Computed values

YbBr2 (Pbca) was studied in r²SCAN+rVV10, where its 11 component of the elastic stiffness tensor in Voigt notation equals 61.5 GPa, its 12 component of the elastic stiffness tensor in Voigt notation equals 17.1 GPa, its 13 component of the elastic stiffness tensor in Voigt notation equals 21.4 GPa, its 22 component of the elastic stiffness tensor in Voigt notation equals 44.1 GPa, its 23 component of the elastic stiffness tensor in Voigt notation equals 26.8 GPa and its 33 component of the elastic stiffness tensor in Voigt notation equals 71.7 GPa.

Within r2SCAN meta-GGA, Hf2TiPd (P4/mmm) is found to have a 11 component of the elastic stiffness tensor in Voigt notation of 166 GPa, a 12 component of the elastic stiffness tensor in Voigt notation of 102 GPa, a 13 component of the elastic stiffness tensor in Voigt notation of 106 GPa, a 33 component of the elastic stiffness tensor in Voigt notation of 187 GPa, a 44 component of the elastic stiffness tensor in Voigt notation of 55.2 GPa and a 66 component of the elastic stiffness tensor in Voigt notation of 60.9 GPa.

Within r²SCAN+rVV10, BaAg2GeTe3S (P1) is found to have a 11 component of the elastic stiffness tensor in Voigt notation of 49.5 GPa, a 12 component of the elastic stiffness tensor in Voigt notation of 26.0 GPa, a 13 component of the elastic stiffness tensor in Voigt notation of 16.4 GPa, a 22 component of the elastic stiffness tensor in Voigt notation of 45.9 GPa, a 23 component of the elastic stiffness tensor in Voigt notation of 26.7 GPa and a 33 component of the elastic stiffness tensor in Voigt notation of 47.0 GPa.

Mg4Pd3 (R-3) was studied in r2SCAN meta-GGA, where its 15 component of the elastic stiffness tensor in Voigt notation equals 17.3 GPa.

Pr5As2O10Cl (C2/m) was studied in r2SCAN meta-GGA, where its 46 component of the elastic stiffness tensor in Voigt notation equals 8.0 GPa.

Within r2SCAN meta-GGA, BaCa2Si3O9 (P-1) is found to have a 45 component of the elastic stiffness tensor in Voigt notation of -2.0 GPa, a 46 component of the elastic stiffness tensor in Voigt notation of 5.4 GPa and a 56 component of the elastic stiffness tensor in Voigt notation of 4.3 GPa.

La2BiO5 (C2) was studied in r2SCAN meta-GGA, where its 11 component of the elastic stiffness tensor in Voigt notation equals 186 GPa, its 12 component of the elastic stiffness tensor in Voigt notation equals 58.3 GPa, its 13 component of the elastic stiffness tensor in Voigt notation equals 56.8 GPa, its 22 component of the elastic stiffness tensor in Voigt notation equals 128 GPa, its 23 component of the elastic stiffness tensor in Voigt notation equals 56.8 GPa and its 33 component of the elastic stiffness tensor in Voigt notation equals 197 GPa.

Within r2SCAN meta-GGA, La2RhCuGe4 (Amm2) is found to have a 44 component of the elastic stiffness tensor in Voigt notation of 55.7 GPa, a 55 component of the elastic stiffness tensor in Voigt notation of 54.7 GPa and a 66 component of the elastic stiffness tensor in Voigt notation of 44.7 GPa.

YZn4Si2 (Cmmm) was studied in r2SCAN meta-GGA (remark: elastically unstable), where its 44 component of the elastic stiffness tensor in Voigt notation equals 5.4 GPa, its 55 component of the elastic stiffness tensor in Voigt notation equals 22.9 GPa and its 66 component of the elastic stiffness tensor in Voigt notation equals -4.3 GPa.

CoNi3Pt (P2_1/m) was studied in r2SCAN meta-GGA, where its 44 component of the elastic stiffness tensor in Voigt notation equals 48.0 GPa, its 55 component of the elastic stiffness tensor in Voigt notation equals 65.6 GPa, its 66 component of the elastic stiffness tensor in Voigt notation equals 61.2 GPa, its 15 component of the elastic stiffness tensor in Voigt notation equals -38.1 GPa, its 25 component of the elastic stiffness tensor in Voigt notation equals 9.6 GPa and its 35 component of the elastic stiffness tensor in Voigt notation equals 9.5 GPa.

Within r2SCAN meta-GGA, Pd5AuZn4 (P4/mmm) is found to have a 11 component of the elastic stiffness tensor in Voigt notation of 227 GPa, a 12 component of the elastic stiffness tensor in Voigt notation of 113 GPa, a 13 component of the elastic stiffness tensor in Voigt notation of 149 GPa, a 33 component of the elastic stiffness tensor in Voigt notation of 187 GPa, a 44 component of the elastic stiffness tensor in Voigt notation of 82.9 GPa and a 66 component of the elastic stiffness tensor in Voigt notation of 58.6 GPa.

Within r2SCAN meta-GGA, La2ZnGa2 (C2/m) is found to have a 11 component of the elastic stiffness tensor in Voigt notation of 79.6 GPa, a 12 component of the elastic stiffness tensor in Voigt notation of 45.9 GPa, a 13 component of the elastic stiffness tensor in Voigt notation of 34.4 GPa, a 22 component of the elastic stiffness tensor in Voigt notation of 111 GPa, a 23 component of the elastic stiffness tensor in Voigt notation of 29.3 GPa and a 33 component of the elastic stiffness tensor in Voigt notation of 102 GPa.

Within r²SCAN+rVV10, Zn(NO3)2 (R3) is found to have a 11 component of the elastic stiffness tensor in Voigt notation of 123 GPa, a 12 component of the elastic stiffness tensor in Voigt notation of 40.4 GPa, a 13 component of the elastic stiffness tensor in Voigt notation of 6.6 GPa, a 33 component of the elastic stiffness tensor in Voigt notation of 53.8 GPa, a 44 component of the elastic stiffness tensor in Voigt notation of 6.9 GPa and a 14 component of the elastic stiffness tensor in Voigt notation of 0.2 GPa.

Within r2SCAN meta-GGA, CaAg2SnF8 (P2/m) is found to have a 11 component of the elastic stiffness tensor in Voigt notation of 25.9 GPa, a 12 component of the elastic stiffness tensor in Voigt notation of 42.5 GPa, a 13 component of the elastic stiffness tensor in Voigt notation of 21.3 GPa, a 22 component of the elastic stiffness tensor in Voigt notation of 113 GPa, a 23 component of the elastic stiffness tensor in Voigt notation of 48.0 GPa and a 33 component of the elastic stiffness tensor in Voigt notation of 90.6 GPa.

Mg3N2 (P6_3/mmc) was studied in r2SCAN meta-GGA, where its 11 component of the elastic stiffness tensor in Voigt notation equals 223 GPa, its 12 component of the elastic stiffness tensor in Voigt notation equals 93.2 GPa, its 13 component of the elastic stiffness tensor in Voigt notation equals 50.0 GPa, its 33 component of the elastic stiffness tensor in Voigt notation equals 220 GPa and its 44 component of the elastic stiffness tensor in Voigt notation equals 90.8 GPa.

Within r2SCAN meta-GGA, Al4SnS7 (Pc) is found to have a 46 component of the elastic stiffness tensor in Voigt notation of 0.2 GPa.

Within r2SCAN meta-GGA, Cu2Ge2As3P (C2) is found to have a 46 component of the elastic stiffness tensor in Voigt notation of -4.7 GPa.

Within r2SCAN meta-GGA, Mg6AgIn2 (C2/m) is found to have a 11 component of the elastic stiffness tensor in Voigt notation of 71.6 GPa, a 12 component of the elastic stiffness tensor in Voigt notation of 39.0 GPa, a 13 component of the elastic stiffness tensor in Voigt notation of 34.0 GPa, a 22 component of the elastic stiffness tensor in Voigt notation of 75.8 GPa, a 23 component of the elastic stiffness tensor in Voigt notation of 30.0 GPa and a 33 component of the elastic stiffness tensor in Voigt notation of 80.1 GPa.

Mg5PdGa4 (P4/mmm) was studied in r2SCAN meta-GGA, where its 11 component of the elastic stiffness tensor in Voigt notation equals 72.9 GPa, its 12 component of the elastic stiffness tensor in Voigt notation equals 53.4 GPa, its 13 component of the elastic stiffness tensor in Voigt notation equals 57.5 GPa, its 33 component of the elastic stiffness tensor in Voigt notation equals 62.3 GPa, its 44 component of the elastic stiffness tensor in Voigt notation equals 31.6 GPa and its 66 component of the elastic stiffness tensor in Voigt notation equals 35.6 GPa.

BaRuO4F (P-1) was studied in r2SCAN meta-GGA, where its 45 component of the elastic stiffness tensor in Voigt notation equals -0.3 GPa, its 46 component of the elastic stiffness tensor in Voigt notation equals 5.4 GPa and its 56 component of the elastic stiffness tensor in Voigt notation equals 0.6 GPa.

Within r²SCAN+U, FeSnF6 (P-1) is found to have a 44 component of the elastic stiffness tensor in Voigt notation of 40.3 GPa, a 55 component of the elastic stiffness tensor in Voigt notation of 26.3 GPa, a 66 component of the elastic stiffness tensor in Voigt notation of 16.4 GPa, a 14 component of the elastic stiffness tensor in Voigt notation of -17.2 GPa, a 15 component of the elastic stiffness tensor in Voigt notation of 3.1 GPa and a 16 component of the elastic stiffness tensor in Voigt notation of 2.5 GPa.

Co3Te2Se2 (C2/m) was studied in r2SCAN meta-GGA, where its 11 component of the elastic stiffness tensor in Voigt notation equals 133 GPa, its 12 component of the elastic stiffness tensor in Voigt notation equals 56.8 GPa, its 13 component of the elastic stiffness tensor in Voigt notation equals 34.1 GPa, its 22 component of the elastic stiffness tensor in Voigt notation equals 165 GPa, its 23 component of the elastic stiffness tensor in Voigt notation equals 47.5 GPa and its 33 component of the elastic stiffness tensor in Voigt notation equals 119 GPa.

Ca2Pd3PtGe4 (P-4m2) was studied in r2SCAN meta-GGA, where its 11 component of the elastic stiffness tensor in Voigt notation equals 138 GPa, its 12 component of the elastic stiffness tensor in Voigt notation equals 60.7 GPa, its 13 component of the elastic stiffness tensor in Voigt notation equals 101 GPa, its 33 component of the elastic stiffness tensor in Voigt notation equals 145 GPa, its 44 component of the elastic stiffness tensor in Voigt notation equals 34.6 GPa and its 66 component of the elastic stiffness tensor in Voigt notation equals 13.7 GPa.

Within r2SCAN meta-GGA, Sr5CaZn6 (Cmmm) is found to have a 11 component of the elastic stiffness tensor in Voigt notation of 57.2 GPa, a 12 component of the elastic stiffness tensor in Voigt notation of 12.5 GPa, a 13 component of the elastic stiffness tensor in Voigt notation of 19.2 GPa, a 22 component of the elastic stiffness tensor in Voigt notation of 56.5 GPa, a 23 component of the elastic stiffness tensor in Voigt notation of 19.4 GPa and a 33 component of the elastic stiffness tensor in Voigt notation of 50.5 GPa.